Computed values

crystal	space group	system	method	remark	result
antifluorite dicalcium silicide	-	-	DFT-r2SCAN	-	volume per atom 31 Å^3/atom
Heusler Pd2MnAl	-	-	DFT-r2SCAN	-	bulk modulus B_0 155 GPa
FrDy2AlO5	P21/c	-	r²SCAN+rVV10	-	density ρ 7.02 g/cm3; signed distance to the hull of all other phases (positive above) 75 meV/atom
Ba3Ta4ReO15	P4/mbm	-	DFT-HSE06	-	density ρ 8.23 g/cm3; signed distance to the hull of all other phases (positive above) 38 meV/atom
Cd5InSb2As3	Cc	(0 1 0) surface plane	r²SCAN+rVV10	perhaps lowered by a distortion	γ_surf 0.6 J m⁻²
TlAuS2	P4/mbm	-	DFT-r2SCAN	-	shear modulus G 12 GPa; modulus of elasticity in tension 33 GPa
Ti2AsF	Pc	-	r²SCAN+rVV10	-	enthalpy of formation -1.8 eV/atom
Ba3Nb5O15	P4/mbm	-	DFT-r2SCAN	-	shear modulus G 99 GPa; modulus of elasticity in tension 249 GPa
SrSi8	P-3m1	(01-11) surface plane	DFT-r2SCAN	-	γ_surf 1.2 J m⁻²
SrY3Cu4O8	R-3m	-	DFT-r2SCAN	-	volume per atom 16 Å^3/atom
HfSi3	Pmma	-	DFT-r2SCAN	-	enthalpy of formation -0.3 eV/atom
Cr2Ru2O11	R32	-	r²SCAN+U+rVV10	-	shear modulus G 33 GPa; modulus of elasticity in tension 75 GPa
VNiSb	Pnma	-	DFT-r2SCAN	-	volume per atom 16 Å^3/atom
B2 MnZn	Pm-3m	(210) surface	DFT-r2SCAN	-	γ_surf 1.6 J m⁻²
YFeSiH	P4/nmm	-	DFT-r2SCAN	-	density ρ 5.12 g/cm3; signed distance to the hull of all other phases (positive above) 18 meV/atom; crystal binding energy relative to isolated atoms 4.59 eV/atom; density of states at the Fermi level 0.06 per eV per atom
AgThNTe	P4/nmm	(1 0 2) surface plane	DFT-r2SCAN	-	γ_surf 0.7 J m⁻²
Ti4Mn6AlGe	P-3m1	-	DFT-r2SCAN	-	shear modulus G 83 GPa; modulus of elasticity in tension 188 GPa
VCo3Be2	P-3m1	-	r²SCAN+DMFT at 600 K with a fixed double counting, paramagnetic	-	DMFT bandgap E_g in the PM phase 0.0 eV; DMFT quasiparticle mass enhancement m*/m_b 1.33; DMFT electronic specific heat coefficient per formula unit 3.6 mJ/(mol K²); maximum DMFT instantaneous local moment √⟨m_z²⟩ 1.75 μB; largest long-lived local moment along one axis in paramagnetic DMFT 0.08 μB
Cs4(CN)Br3	R3m	-	diffusion Monte Carlo on cohesion (with LDA's fixed nodes, against r²SCAN)	-	DMC correction to E_coh 0.12 eV/atom
NiScSe	P21/m	-	r²SCAN+rVV10	the magnetic order is undecided	highest magnetic moment on any atom 0.63 μB; net magnetization 0.07 T; magnitude of the spin polarization at the Fermi level 31 %; energy advantage of parallel spin alignment over the best alternative arrangement 0.0 meV per magnetic atom
Cu3Zn2O5	C2	-	DFT-r2SCAN	-	density ρ 5.95 g/cm3; signed distance to the hull of all other phases (positive above) 34 meV/atom
Ra2Ba4Au3Sb3	Amm2	-	r²SCAN+rVV10	-	density ρ 7.28 g/cm3; signed distance to the hull of all other phases (positive above) 103 meV/atom; crystal binding energy relative to isolated atoms 3.65 eV/atom; density of states at the Fermi level 0.13 per eV per atom
HgCd3S4	P-43m	-	G0W0 with spin-orbit coupling	-	computed VBM–CBM gap 1.8 eV
Co4Rh5Pt	C222_1	-	DFT-r2SCAN	-	volume per atom 13 Å^3/atom